{"formula": "Pt9MgSc2", "sg": "#123", "xc": "DFT-r2SCAN", "formation energy [eV per atom]": -1.0}